WPd5Cu4 (P4/mmm), (101) surface, 11.0 Å film
functional: PET-OMAD-S (machine-learned potential)
surface energy per unit area: 2.0 J/m^2

LuY2Fe9 (R-3m)
functional: GGA-PBEsol
E_f: -0.1 eV per atom

MgCd2S2Se (Cm)
functional: r²SCAN
atomic volume: 26 Å³ per atom

(101) Ag2Cu surface (P4/nmm), 8.2 Å slab
functional: EAM (force field)
surface energy per unit area: 1.2 J/m^2

Mo2VSe5Te (Cm)
functional: rev-vdW-DF2
E_f: -0.6 eV per atom

D024 TiPt3 (P63/mmc)
functional: optB88-vdW
electronic density of states near the Fermi level (within about 0.4 eV): 0.614 states/eV per atom

NbMoRuC (P-6m2), (11-20) surface, 6.0 Å film
functional: GGA-PBEsol
electronic density of states near the Fermi level (within about 0.2 eV): 0.807 states/eV per atom

(11-20) Ta3MoGa2C2 surface (P3m1), 7.7 Å slab
functional: r²SCAN
mean nearest-neighbour distance: 2.244 Å
geometric slab thickness excluding atomic radii: 6.327 Å
shortest interatomic contact: 1.998 Å

Sr2ZnO2I2 (C2/m), Se_I, 1/12 substitution
functional: N12
net spin magnetisation per cell: 1.002 μ_B
maximum atom-resolved spin moment: 0.390 μ_B

Sc2HfRu3 (P4/mmm)
functional: HSE
calculated VBM–CBM gap: 0.0 eV

La2Cu4Ge3As (P4mm)
functional: LDA
electronic density of states near the Fermi level (within about 0.4 eV): 0.248 states/eV per atom

HfZrTi2N4 (P4mm)
functional: HSE12
electronic density of states near the Fermi level (within about 0.4 eV): 0.298 states/eV per atom